Q: What does PBE give for the (10-10) surface of Cu2Al3 (P-3m1) (14.4 Å film)?
A: The mean distance to the nearest neighbour is 2.475 Å, the distance between the film's outermost nuclei is 13.35 Å and the shortest distance between two atoms is 2.456 Å.